- HgCuAgSiSe4 in #82, Zn_Hg, substituted fraction x = 1/4: r2SCAN substitution energy -0.8 eV